DFT results

## NbAu$_2$ in P6/mmm, structure relaxed at the r²SCAN level
RPA results
ΔH$_f$: -0.2 eV atom⁻¹